Simulation summary

We ran r²SCAN on K<sub>3</sub>Se<sub>4</sub>Ta (space group I-42m) and found that its formation energy is -1.24 eV per atom.
We ran HSE on TiCoCuAl (space group F-43m) and found that its formation energy is -0.26 eV per atom.
We ran r²SCAN on PuSb (space group P6<sub>3</sub>/mmc) and found that its formation energy is -0.97 eV per atom. Experimentally, PuSb (Fm-3m) has a formation enthalpy of -150 kJ/mol, or -0.77732 eV/atom (298 K).
We ran AM05 on Al<sub>6</sub>CoPt<sub>2</sub>Ru (space group P3m1) and found that its formation energy is -0.67 eV per atom.
When AsBa<sub>2</sub>Cu<sub>2</sub>F<sub>2</sub>Sb (space group P4mm) is calculated with GGA-PBEsol, the formation energy is -1.72 eV per atom.
We ran PET-OMat-S (machine-learned potential) on Al<sub>2</sub>C<sub>2</sub>Hf (space group P3m1) and found that its formation energy is -0.18 eV per atom.
When N<sub>4</sub>TiVZr (space group Cmc2<sub>1</sub>) is calculated with HSE, the formation energy is -1.41 eV per atom.
When BaGeK<sub>2</sub>SSe<sub>3</sub> (space group P1) is calculated with r²SCAN, the formation energy is -1.36 eV per atom.
We ran GGA-PBEsol on PbHg2ZnSe4 (space group Pm) and found that its formation energy is -0.32 eV per atom.
We ran HSE on LaMnRuSi<sub>2</sub> (space group I-4m2) (remark: doubtful: it includes the strain energy of another functional's geometry) and found that its formation energy is -0.74 eV per atom.
We ran MACE-MPA-0 (machine-learned potential) on As<sub>5</sub>B<sub>2</sub>Ga<sub>2</sub>Sb (space group Imm2) and found that its formation energy is 0.05 eV per atom.
When Ag<sub>2</sub>As<sub>2</sub>BaMgO<sub>8</sub> (space group P-3) is calculated with TM (remark: doubtful: it includes the strain energy of another functional's geometry), the formation energy is -1.66 eV per atom.
When AgCd2InSe4 (space group Cm) is calculated with PET-OMAD-S (machine-learned potential), the formation energy is -0.45 eV per atom.
We ran DFT-LDA on Ag<sub>2</sub>Co<sub>4</sub>NbTi (space group P-4m2) and found that its formation energy is 0.02 eV per atom.
We ran GGA-PBEsol on Ba<sub>2</sub>SrTe<sub>4</sub>Y (space group P2/m) and found that its formation energy is -1.66 eV per atom.
When MoTa<sub>2</sub>Ti (space group P4/mmm) is calculated with r²SCAN, the formation energy is -0.06 eV per atom.
When Al<sub>4</sub>CoIr<sub>7</sub>Mn<sub>4</sub> (space group P-43m) is calculated with SevenNet-0 (machine-learned potential), the formation energy is -0.58 eV per atom.
We ran PET-OMat-S (machine-learned potential) on CoNi<sub>5</sub>Si<sub>6</sub> (space group Pmm2) and found that its formation energy is -0.46 eV per atom.
When Hg<sub>3</sub>MgSe<sub>4</sub> (space group C2/m) is calculated with GGA-PBEsol, the formation energy is -0.36 eV per atom.
We ran r²SCAN on Au<sub>2</sub>Ga<sub>2</sub>LaMg<sub>2</sub> (space group R-3m) and found that its formation energy is -0.65 eV per atom.
We ran r²SCAN on HfNiAgAl (space group F-43m) and found that its formation energy is -0.15 eV per atom.
When CdS<sub>4</sub>Sc<sub>2</sub> (space group Fd-3m) is calculated with DFT-LDA (remark: doubtful: it includes the strain energy of another functional's geometry), the formation energy is -1.68 eV per atom.
When CdGa2HfO6 (space group P-6m2) is calculated with GGA-PBEsol, the formation energy is -1.77 eV per atom.
We ran DFT-LDA on CdSe<sub>5</sub>Sn<sub>4</sub> (space group I4/mmm) (remark: doubtful: it includes the strain energy of another functional's geometry) and found that its formation energy is -0.46 eV per atom.